Computed values

rMS-RPBEl gives S2SeY2 (R-3m, #166) a calculated smallest direct gap of 3.126 eV.
DD-r²SCANH predicts that AgSbS16F6 (C2/c) (at 2 GPa) has a calculated smallest direct gap of 4.111 eV.